PBEsol gives Cs$_{2}$PbSiO$_{4}$ in #164 a DOS near E$_{F}$ (about ±0.2 eV) of 0.503 states/eV per atom.